Computed values

## NaAgSe (Pmmm), under 15 GPa
PET-MAD-S 1.6 (machine-learned potential) results
mean atomic volume: 21.5 Å^3/atom

## SnWO5 (Pmn21)
MACE-MPA-0 (machine-learned potential) results
Voigt–Reuss–Hill shear modulus: 59.66 GPa
isotropic Young's modulus in the Voigt–Reuss–Hill (VRH) scheme: 158.7 GPa
Hill-averaged Poisson ratio: 0.330
polycrystalline P-wave velocity: 6.137 km/s
transverse wave speed cT in a polycrystalline solid: 3.089 km/s
Debye characteristic temperature from elastic data: 422.8 K

## RhCo (P3m1), P3m1 order with 38% unlike pairs
PW91 results
remark: doubtful: it includes the strain energy of another functional's geometry
formation energy from the elements: 0.09 eV atom⁻¹

## BaO (P4/nmm)
r²SCAN+rVV10 results
softest optical mode frequency at q = 0 (negative if unstable): 114.7 cm-1

## ordered AlAs0.5Sb0.5 (Cm)
PBE results
electron band mass: 0.12 m0

## CrMn2Sn (Fm-3m)
LDA results
remark: doubtful
net magnetization: 0.00 Bohr magnetons per atom

## Fe13Co3 (P4/mmm), (001) biaxial strain, ε = -1.5%
EAM (force field) results
mean atomic volume: 11.5 Å^3/atom

## GaAl2N3 (Cm), Cm order with 50% unlike pairs
revPBE+D3 results
remark: doubtful: it includes the strain energy of another functional's geometry
formation energy from the elements: -1.03 eV atom⁻¹

## LaOI (P4/nmm)
PBE+D3(BJ) results
harmonic mean of the directional hole effective masses: 0.675 m0

## M'-YTaO4, (010) in-plane biaxial strain of +2%, no out-of-plane cell relaxation
PBEsol results
harmonic mean of the directional hole effective masses: 2.198 m0

## La2Sb (I4/mmm)
PBEsol results
density of states within about 0.2 eV of the Fermi energy: 1.331 states/eV per atom

## GeSi2 (P-3m1), (0001) biaxial strain, ε = +1.2%
PBE0 results
calculated Eg^dir: 2.337 eV

## Li2MgNb2O7 (I4/mmm)
PBE results
remark: without LO-TO splitting
highest optical phonon frequency at Γ: 805 cm-1

## Hf3CrN4 (C2/m), cell parameters taken from Ti3CrN4
r²SCAN results
calculated energy gap: 0.00 eV

## As2Pd (I4/mmm)
vdW-DF-C09 results
softest optical mode frequency at q = 0 (negative if unstable): 16.32 cm-1

## 2H-SiC, (0001) in-plane biaxial strain of +1.5%, no out-of-plane cell relaxation
PBE results
softest optical mode frequency at q = 0 (negative if unstable): 257.5 cm-1